Q: What does HSE06@PBE give for CsNaF2 (space group R-3m)?
A: The theoretical bandgap energy is 7.5 eV.

Task: estimate the mBJ result for AlGaAg$_2$O$_4$ (space group C2/m).
Answer: m$_e$* 0.38 mₑ

Q: What does PBE0@PBE give for Hf$_3$ZrO$_8$ (space group Cmmm) (+3.6% shear deformation between [001] and [100])?
A: The theoretical lowest direct bandgap is 6.365 eV.

Q: What does HSE06 give for H-lanthanum borate (space group P2$_1$/m) (+1% [001] uniaxial strain)?
A: The theoretical bandgap energy is 6.2 eV.